A neutral Se-on-S antisite (next to 3 Be and 1 Mg) in BeMg2S2Se (P3m1) (24-atom cell, from the pure elements) was studied in DFT (PBE), where its formation enthalpy equals 0.11 eV.
Al$_{8}$P$_{4}$Sb$_{3}$As (R3m, No. 160) was studied in PET-MAD-S 1.6 (machine-learned potential), where its bulk modulus B equals 64 GPa.